First-principles data

Task: estimate the r2SCAN+rVV10 result for Cu2HgSnTe2S2 (space group No. 42).
Answer: product of resistivity and electron mean free path along the least favourable axis 627 ×10⁻¹⁶ Ω m²

Task: estimate the r2SCAN meta-GGA result for ScAu5 (space group No. 189).
Answer: product of resistivity and electron mean free path along the least favourable axis 14.2 ×10⁻¹⁶ Ω m²

Q: What does r2SCAN meta-GGA give for ZrGeSb (space group No. 129)?
A: The product of resistivity and electron mean free path along the least favourable axis is 61.7 ×10⁻¹⁶ Ω m².

Q: What does r2SCAN meta-GGA give for La2AgAl6Si4 (space group No. 166)?
A: The product of resistivity and electron mean free path along the least favourable axis is 109 ×10⁻¹⁶ Ω m².

Task: estimate the r2SCAN meta-GGA result for NbGa2Al (space group No. 139).
Answer: product of resistivity and electron mean free path along the least favourable axis 109 ×10⁻¹⁶ Ω m²

Task: estimate the r2SCAN meta-GGA result for TiNbIn (space group C2/m).
Answer: product of resistivity and electron mean free path along the least favourable axis 29.4 ×10⁻¹⁶ Ω m²

Task: estimate the r2SCAN meta-GGA result for Au3GeSb (space group No. 12).
Answer: product of resistivity and electron mean free path along the least favourable axis 30.0 ×10⁻¹⁶ Ω m²

Task: estimate the r2SCAN meta-GGA result for LaSc2Pd4Zn (space group No. 166).
Answer: product of resistivity and electron mean free path along the least favourable axis 25.5 ×10⁻¹⁶ Ω m²

Task: estimate the r2SCAN meta-GGA result for CaHfZn17 (space group R3m).
Answer: product of resistivity and electron mean free path along the least favourable axis 21.6 ×10⁻¹⁶ Ω m²

Task: estimate the r2SCAN meta-GGA result for CrRh3As4 (space group No. 6).
Answer: product of resistivity and electron mean free path along the least favourable axis 105 ×10⁻¹⁶ Ω m²

Q: What does r2SCAN meta-GGA give for SrAg2Al (space group No. 194)?
A: The product of resistivity and electron mean free path along the least favourable axis is 34.4 ×10⁻¹⁶ Ω m².

Task: estimate the r2SCAN meta-GGA result for SrAg6P2 (space group No. 123).
Answer: product of resistivity and electron mean free path along the least favourable axis 23.2 ×10⁻¹⁶ Ω m²

Task: estimate the r2SCAN meta-GGA result for Co2AuSi4 (space group No. 166).
Answer: product of resistivity and electron mean free path along the least favourable axis 49.5 ×10⁻¹⁶ Ω m²

Q: What does r2SCAN meta-GGA give for La4RuGe3 (space group No. 25)?
A: The product of resistivity and electron mean free path along the least favourable axis is 186 ×10⁻¹⁶ Ω m².

Task: estimate the r2SCAN meta-GGA result for Ni14PdCu (space group No. 38).
Answer: product of resistivity and electron mean free path along the least favourable axis 8.72 ×10⁻¹⁶ Ω m² and current spin polarization 63 %

Q: What does r2SCAN meta-GGA give for Sc3Ru2Ag (space group No. 123)?
A: The product of resistivity and electron mean free path along the least favourable axis is 19.6 ×10⁻¹⁶ Ω m².

Task: estimate the r2SCAN meta-GGA result for NbV2Pt (space group No. 131).
Answer: product of resistivity and electron mean free path along the least favourable axis 18.8 ×10⁻¹⁶ Ω m²

Task: estimate the r2SCAN meta-GGA result for CaCu3Al2 (space group No. 191).
Answer: product of resistivity and electron mean free path along the least favourable axis 14.6 ×10⁻¹⁶ Ω m²

Task: estimate the r2SCAN meta-GGA result for CoIr5Ga4 (space group No. 123).
Answer: product of resistivity and electron mean free path along the least favourable axis 32.6 ×10⁻¹⁶ Ω m² and current spin polarization 38 %

Task: estimate the r2SCAN+rVV10 result for Ba4InGa (space group No. 123).
Answer: product of resistivity and electron mean free path along the least favourable axis 103 ×10⁻¹⁶ Ω m²

Q: What does r2SCAN meta-GGA give for Y3Cu (space group No. 62)?
A: The product of resistivity and electron mean free path along the least favourable axis is 48.8 ×10⁻¹⁶ Ω m² and the current spin polarization is -5 %.

Q: What does r2SCAN meta-GGA give for La2Ni3 (space group No. 64)?
A: The product of resistivity and electron mean free path along the least favourable axis is 18.0 ×10⁻¹⁶ Ω m².

Task: estimate the r2SCAN meta-GGA result for HfCo4Sn6 (space group No. 121).
Answer: product of resistivity and electron mean free path along the least favourable axis 24.9 ×10⁻¹⁶ Ω m² and current spin polarization 4 %

Q: What does r2SCAN meta-GGA give for LaAg2Zn3 (space group No. 191)?
A: The product of resistivity and electron mean free path along the least favourable axis is 13.1 ×10⁻¹⁶ Ω m².